In2PAs in P-4m2 by DFT-PBEsol (remark: doubtful: the gap is so narrow that the bands may be crossed or inverted) → theoretical energy gap 0.09 eV
cubic Ga₄C in P-43m, at 2 GPa by SCAN → theoretical energy gap 0.00 eV
trigonal ScGe₂SbTe₅ in P3m1, -2% biaxial strain in the (0001) plane by rev-vdW-DF2 → theoretical energy gap 0.31 eV
trigonal GaB₅N₅P in P3m1, +2.4% biaxial strain in the (0001) plane by DFT-PBE → theoretical energy gap 0.67 eV
rhombohedral ordered Sc₀.₅Ga₀.₅N in R-3m by DFT-PBEsol → theoretical energy gap 1.35 eV
monoclinic potassium tetrafluoroargentate(II) (K₂AgF₄) in C2/m by r2SCAN+D3(BJ) → theoretical energy gap 0.00 eV
tetragonal Zr₂CaPbO₆ in P4/mmm by DFT-PBEsol → theoretical energy gap 2.87 eV
Fe2Co3PtNi6 in Pm, +1% biaxial strain in the (010) plane by DFT-PBEsol → theoretical energy gap 0.00 eV
monoclinic Sn₄AuIn₄Cu in C2, -0.75% biaxial strain in the (001) plane by SCAN → theoretical energy gap 0.00 eV
tetragonal Ag₂FBr in P4/nmm by revPBE (remark: doubtful: it relaxed to a cell whose proportions differ from the given one's by over 8%) → theoretical energy gap 1.16 eV
cubic tin(IV) sulfide (SnS₂) in Fd-3m by PBE0@PBE → theoretical energy gap 2.70 eV [observed: SnS2 (P-3m1): band gap 2.31 eV]
tetragonal ordered Hf₀.₅Zr₀.₅O₂ in P-4m2, +1.6% biaxial strain in the (001) plane by HSE06@PBE → theoretical energy gap 5.96 eV
orthorhombic Ta₃Cr₂HfN₆ in Pmm2, on the lattice of HfTi2Ta3N6 by DFT-PBE → theoretical energy gap 0.00 eV
monoclinic ordered Ge₀.₅Si₂.₅N₄ in Pm, +1% biaxial strain in the (001) plane by HSE06@PBE → theoretical energy gap 5.42 eV
trigonal ordered Ge₀.₃₇₅Si₀.₆₂₅ in P3m1, +3.38% shear strain between [1-100] and [0001] by GW (G0W0@PBE) → theoretical energy gap 0.75 eV
rhombohedral ordered Sn₀.₂₅Si₀.₇₅ in R3m by DFT-HSE06 → theoretical energy gap 0.66 eV
AsSbSeTe₂, atomically thin sheet, on the lattice of ScSbSeTe2 by HSEsol (remark: doubtful: the step to a band edge, which was taken from another method's bands, may not hold here) → theoretical energy gap 0.91 eV
orthorhombic PtZrSi₂ in Pmc2₁, +2% uniaxial strain along [010] by DFT-PBEsol → theoretical energy gap 0.00 eV
rock-salt sodium bromide by HSE06@PBE → theoretical energy gap 5.32 eV [observed: band gap 7.7 eV (single crystal)]
monoclinic SnAgNaZnSe₄ in C2, at 2 GPa by DFT-r2SCAN → theoretical energy gap 1.23 eV
SiGe in Cm by DFT-HSE06 → theoretical energy gap 1.07 eV [observed: Si0.5Ge0.5 (alloy, amorphous): optical gap 1.45 eV (film, hydrogenated a-Si,Ge:H, about 50 at.% Ge, glow discharge, Tauc plot)]
SnGe4SiN8 in Pm by HSE06@PBE → theoretical energy gap 3.29 eV
Mg2TeS in P4/mmm by GW (G0W0@LDA) → theoretical energy gap 2.00 eV
alpha-quartz SiO2 in P3221, -1% biaxial strain in the (0001) plane by LAK → theoretical energy gap 6.66 eV [observed: unstrained SiO2 (quartz, P3121): band gap 9.0 eV (approximate)]
MgZnAl4O8 in F-43m by PBE+U → theoretical energy gap 4.46 eV
monoclinic ordered CdS₀.₅Se₀.₂₅Te₀.₂₅ in Cm, -1.5% uniaxial strain along [010] by HSE06@PBE → theoretical energy gap 1.12 eV
orthorhombic ordered Cd₀.₅Hg₀.₅Se₀.₅Te₀.₅ in Pmm2 by DFT-r2SCAN (remark: doubtful: so small a gap may close between the k-points) → theoretical energy gap 0.09 eV
rhombohedral AlInO₃ in R32, +1.5% uniaxial strain along [1-100] by MS2 → theoretical energy gap 2.71 eV
Ta2O5 in Cmmm, -1% biaxial strain in the (100) plane by rVV10 → theoretical energy gap 2.23 eV [observed: unstrained Ta2O5 (phase not stated): band gap 3.9 eV]
hexagonal Cd₃Li in P6₃/mmc by DFT-r2SCAN → theoretical energy gap 0.00 eV
monoclinic Al₄NiCo₂ in Cm by DFT (LDA) → theoretical energy gap 0.00 eV
HfZrSe4 in P4/nbm by HSE06@PBE → theoretical energy gap 1.26 eV